At the r²SCAN level, Ni14AlAs (P4/mmm) shows a local magnetic moment on Al of -0.04 μB.

According to r²SCAN, LiPb2MnO6 (#146) has a local magnetic moment on Mn of 2.34 μB.

At the r²SCAN level, Mn2Co5SiB2 (#127) shows a local magnetic moment on Mn of 3.39 μB, a local magnetic moment on Si of -0.07 μB and a local magnetic moment on B of -0.12 μB.

At the r²SCAN level, Y6NiIr5 (#65) shows a local magnetic moment on Ni of 0.09 μB.

According to r²SCAN, NiRhCu4 (#123) has a local magnetic moment on Ni of 0.15 μB and a local magnetic moment on Rh of 0.61 μB.

According to r²SCAN, RhPtCu2 (#166) has a local magnetic moment on Rh of 0.41 μB and a local magnetic moment on Cu of 0.04 μB.

According to r²SCAN, Ti2MnGe2 (P4/mbm) has a local magnetic moment on Ti of -0.46 μB and a local magnetic moment on Mn of 3.42 μB.

According to r²SCAN, V4Ru5Pd (#123) has a local magnetic moment on Pd of -0.04 μB.

According to r²SCAN, Y4FeGa12 (#229) has a local magnetic moment on Fe of 2.38 μB.

At the r²SCAN+rVV10 level, C12H12CuN2O6S (C2/c) shows a local magnetic moment on N of 0.05 μB and a local magnetic moment on Cu of 0.69 μB.

At the r²SCAN level, CuZn3W4O16 (#3) shows a local magnetic moment on Cu of 0.71 μB.

At the r²SCAN+rVV10 level, AmOBr3 (#12) shows a local magnetic moment on Am of 4.62 μB and a local magnetic moment on O of -0.27 μB.